DFT results

GaAl4As5 (space group I-4m2) / GFN1-xTB (tight binding) / lowest optical phonon at the zone centre (negative if imaginary) 51.76 cm⁻¹
CaLaZn (space group I4mm, tetragonal) / DFT (PBEsol) / density of states within about 0.2 eV of the Fermi level 0.816 states/eV per atom / mean Fermi velocity 2.928 10⁵ m/s / shear modulus (Hill average) 21.29 GPa / Young's modulus (Hill average) 52.42 GPa / elastic constant C11 57.87 GPa / elastic constant C12 16.58 GPa
ZrTiGe (space group P4/nmm) / rev-vdW-DF2 / computed band gap 0.00 eV
CaMn$_2$P$_2$ (space group P$\bar{3}$m1, trigonal), under uniaxial strain of +1.5% in the [0001] direction / hybrid DFT (HSE06) (remark: doubtful) / lowest optical phonon at the zone centre (negative if imaginary) 123.3 cm⁻¹
Cu2MgGeTe4 (space group I-42m) / PET-OMat-S+D3(BJ) (machine-learned potential) / volume 27.8 Å³ per atom
HfZrSe$_3$Te (space group P3m1, trigonal), -2.25% [1$\bar{1}$00] uniaxial strain, lateral dimensions fixed / HSE06+D3(BJ) (remark: without LO-TO splitting) / top optical phonon 274 cm⁻¹
Sc2InYN4 (space group P4mm) / DFT (PBEsol) (remark: without LO-TO splitting) / top optical phonon 607 cm⁻¹
InPO$_4$ (space group I4$_1$/amd, tetragonal) / hybrid DFT (HSE06) (remark: without LO-TO splitting) / top optical phonon 1065 cm⁻¹
KRbAuBr$_3$Cl (space group Pm, monoclinic) / DFT (r2SCAN) / lowest optical phonon at the zone centre (negative if imaginary) 50.52 cm⁻¹
Hf$_2$TiTe$_6$ (space group P$\bar{3}$m1, trigonal), (0001) plane strained biaxially by -1% / vdW-DF2 / computed band gap 0.00 eV
Fr$_2$Li$_2$ZnCuPo$_4$ (space group C222, orthorhombic) / mBEEF / density of states within about 0.4 eV of the Fermi level 0.435 states/eV per atom
Na$_2$LiSb (space group F$\bar{4}$3m, cubic) / DFT (r2SCAN) / volume 23.0 Å³ per atom
Al$_2$Cu$_2$S$_2$TeSe (space group Cm, monoclinic) / DFT (r2SCAN) (remark: without LO-TO splitting) / top optical phonon 383 cm⁻¹
VPt (space group Pm$\bar{3}$m, cubic) / PET-OMat-S (machine-learned potential) / energy of formation -0.25 eV per atom
double perovskite MgLa$_2$GeO$_6$ / DFT (PBEsol) / lowest optical phonon at the zone centre (negative if imaginary) 26.40 cm⁻¹
ScInO$_3$ (space group Pmn2$_1$, orthorhombic) / hybrid DFT (HSE06) (remark: doubtful: it includes the strain energy of another functional's geometry) / energy of mixing from Sc2O3 and In2O3 in the Pnma structure 19.09 meV/atom
V$_2$Pd$_5$Pt (space group I4/mmm, tetragonal) / DFT (PBEsol) (remark: not the ground state) / lowest optical phonon at the zone centre (negative if imaginary) 52.30 cm⁻¹
β-NiAl, shear strain of +6.75% between the [001] and [110] directions / HSEsol (remark: without LO-TO splitting) / top optical phonon 349 cm⁻¹
LaAgZn$_2$ (space group F$\bar{4}$3m, cubic), constrained to the ScAgZn$_2$ lattice / DFT (r2SCAN) / mean distance to the nearest neighbour 2.782 Å / mean distance from the La site to its 8 nearest neighbours 2.782 Å
BaCaAs$_2$ (space group P$\bar{6}$m2, hexagonal), under uniaxial strain of +2% in the [1$\bar{1}$00] direction / PET-OMat-S+D3(BJ) (machine-learned potential) / energy relative to the unstrained cell 1.588 meV/atom / uniaxial stress, positive in tension 0.893 GPa
B8 AlP / HSE12s / lowest optical phonon at the zone centre (negative if imaginary) 182.9 cm⁻¹
LaSeAt (space group R$\bar{3}$m, rhombohedral) / r2SCAN+D3(BJ) / highest zone-centre vibration of the computed cell 179.4 cm⁻¹
BaSrSn$_2$Se$_4$ (space group P2/m, monoclinic) / rev-vdW-DF2 (remark: doubtful) / hole mass (harmonic mean over directions) 0.308 m_e
luzonite-type In$_3$GaAs$_4$ (space group P$\bar{4}$3m, cubic) / PET-MAD-S 1.6 (machine-learned potential) / energy of formation -0.38 eV per atom